Computed values

crystal & symmetry & theory & mean electron mass [electron masses] \\
\hline
monoclinic Mg$_{5}$CdO$_{6}$ (magnesium cadmium oxide) & P2/m, no. 10 & RPBE & 0.31 \\